DFT-r2SCAN predicts that interstitial O in zinc-blende GaAs (net charge -2 e) has an O–Ga interatomic distance (4 closest Ga neighbours) of 2.06 Å, a radial force constant kr between O and each of its 4 nearest Ga neighbours of 2.1 eV/Å², an O–As interatomic distance (6 closest As neighbours) of 2.98 Å and a radial force constant kr between O and each of its 6 nearest As neighbours of 2.4 eV/Å².